DFT results

formula; space group; theory; remark; formation energy referenced to the Fm-3m phases of NaCl and LiCl [meV per atom]
Cl2LiNa; No. 123; revPBE+D3(BJ); doubtful: the cell and its end members may not have kept one structure; 47.33